Crystal; Case; Method; Remark; Infrared intensity per cell for polarization perpendicular to the surface [km/mol]
α-cristobalite SiO2(101) surface with 4.9 single silanol groups per nm²; "band of the C-H stretch of CH2 bonded to C and N (the higher in wavenumber of 2 such; 7 modes per cell) at the reacting site after the step O-H* + Hf(NEt2)4 → O-Hf(NEt2)3* + HNEt2, A_cell = 1.6 nm²"; rev-vdW-DF2; "not checked against measurements; the product may have lower forms"; 13